Q: What does r2SCAN+U shifted to the HSE06 gap give for Ba<sub>2</sub>FeTeO<sub>6</sub> in I4/mmm, #139?
A: The calculated optical absorption onset relative to E<sub>g</sub> is 2.02 eV, the photon energy hν at the 10 per micron onset of direct absorption is 4.42 eV, the 589 nm absorption coefficient due to k-conserving transitions is 0.00 per μm and the ideal solar conversion efficiency of a 0.5 micron thick PV cell without phonon-assisted absorption is 0.9 %.

Q: What does r2SCAN+rVV10 shifted to the HSE06 gap give for C<sub>15</sub>H<sub>7</sub>BBr<sub>4</sub>F<sub>2</sub>N<sub>2</sub> in C2/c, #15?
A: The calculated optical absorption onset relative to E<sub>g</sub> is 0.00 eV, the photon energy hν at the 10 per micron onset of direct absorption is 2.31 eV, the 589 nm absorption coefficient due to k-conserving transitions is 0.00 per μm and the ideal solar conversion efficiency of a 0.5 micron thick PV cell without phonon-assisted absorption is 14.2 %.